Computed values

With DFT (r2SCAN), we obtain for Ti_B in cubic boron arsenide in F-43m, no. 216 (charge state +1) (remark: such values missed their lab check, which had only other elements) an initial-state B 1s binding-energy shift from the perfect crystal (mean over 3 atoms 2.7 Å from the defect's centre) of 0.67 eV and an initial-state B 1s binding-energy shift from the perfect crystal (mean over 5 atoms 3.6 Å from the defect's centre) of 0.40 eV. With DFT (r2SCAN), we obtain for C_B in zinc-blende boron nitride (charge state -1) (remark: such values missed their lab check, which had only other elements) an initial-state B 1s binding-energy shift from the perfect crystal (one atom 1.6 Å from the defect's centre) of -1.08 eV, an initial-state B 1s binding-energy shift from the perfect crystal (mean over 2 atoms 2.2 Å from the defect's centre) of -0.40 eV, an initial-state B 1s binding-energy shift from the perfect crystal (mean over 2 atoms 2.6 Å from the defect's centre, the lower in value of 2 sorts there) of -0.49 eV, an initial-state B 1s binding-energy shift from the perfect crystal (mean over 2 atoms 2.6 Å from the defect's centre, the higher in value of 2 sorts there) of -0.29 eV, an initial-state B 1s binding-energy shift from the perfect crystal (one atom 2.7 Å from the defect's centre) of -0.24 eV and an initial-state B 1s binding-energy shift from the perfect crystal (mean over 3 atoms 3.1 Å from the defect's centre) of -1.07 eV.